DFT results

SevenNet-0 (machine-learned potential) gives rhombohedral Sr3EuSi8 in R32, no. 155 a cell volume per atom of 23 Å3/atom.